Calculated properties

MACE-MPA-0 (machine-learned potential) gives the (100) facet of BaCaSi in Pnma (4.2-Å-thick slab) a surface energy of 0.48 J/m².
HISS predicts that the (11-20) facet of Co3Cu in R-3m (6.1-Å-thick slab) (remark: doubtful: it includes the strain energy of another functional's geometry) has a surface energy of 1.53 J/m².
PET-OMAD-S+D3(BJ) (machine-learned potential) gives the (10-10) facet of Sc3ZnN in R-3c (7.1-Å-thick slab) a surface energy of 2.24 J/m².
DFT (r2SCAN) predicts that the (110) surface of Ni2CuAl3 in P4/mmm (6.1 Å film) has a surface energy of 1.57 J/m².
hybrid DFT (HSE06) gives the (10-10) facet of Zr2PdAl3 in P6_3/mmc (4.6-Å-thick slab) (remark: doubtful: it includes the strain energy of another functional's geometry) a surface energy of 1.83 J/m².
mBEEF predicts that the (100) surface of W6Mo in Fmmm (7.9 Å film) (remark: doubtful: it includes the strain energy of another functional's geometry) has a surface energy of 3.95 J/m².
DFT (LDA) predicts that the (11-20) surface of Y2CuAs2 in P63/mmc (6.1 Å film) (remark: doubtful: it includes the strain energy of another functional's geometry) has a surface energy of 1.58 J/m².
PET-OMat-S (machine-learned potential) predicts that the (110) surface of CaSiN2 in I-42d (7.4 Å film) has a surface energy of 1.37 J/m².
MACE-MPA-0 (machine-learned potential) predicts that the (11-20) surface of AlSnS2 in R-3m (8.6 Å film) has a surface energy of 0.43 J/m².
hybrid DFT (HSE06) gives the (11-20) facet of ZnAlAsSe in R3m (4.0-Å-thick slab) a surface energy of 0.47 J/m².
SevenNet-0 (machine-learned potential) gives the (010) facet of Ba6NO3F2 in C2/m (17.6-Å-thick slab) a surface energy of 0.22 J/m².
DFT (PBEsol) predicts that the (010) facet of Ga5AlN3Sb3 in Cm (16.7-Å-thick slab) has a surface energy of 0.34 J/m².